## Cs3FeO3 [No. 12]
r2SCAN+rVV10 results
crystal density: 5.25 g cm⁻³
cohesive energy: 3.88 eV per atom

## MnO2Rb [No. 190]
r²SCAN results
crystal density: 3.31 g cm⁻³
cohesive energy: 4.24 eV per atom
D(E_F): 0.18 per eV per atom

## Ba2LaBiO6 [R-3]
r²SCAN results
crystal density: 7.00 g cm⁻³
energy above the lowest-energy combination of other phases: -64 meV per atom
cohesive energy: 5.33 eV per atom

## grattarolaite (Fe3O3(PO4)) [R3m]
r²SCAN results
crystal density: 4.07 g cm⁻³
energy above the lowest-energy combination of other phases: -1 meV per atom
cohesive energy: 5.30 eV per atom
lab value: density 4.06 g/cm³ (single crystal, 298 K, X-ray diffraction)

## Gd2IMn2 [No. 194]
r2SCAN+rVV10 results
crystal density: 7.30 g cm⁻³
cohesive energy: 3.86 eV per atom
D(E_F): 0.35 per eV per atom

## NaZnP [P63/mmc]
r²SCAN results
crystal density: 3.32 g cm⁻³
energy above the lowest-energy combination of other phases: -104 meV per atom
cohesive energy: 2.53 eV per atom

## AlH6O12U3 [No. 148]
r²SCAN results
crystal density: 6.11 g cm⁻³
energy above the lowest-energy combination of other phases: 33 meV per atom
cohesive energy: 5.56 eV per atom

## Ag3RbSe2 [No. 12]
r²SCAN results
crystal density: 6.24 g cm⁻³
energy above the lowest-energy combination of other phases: -14 meV per atom
cohesive energy: 2.92 eV per atom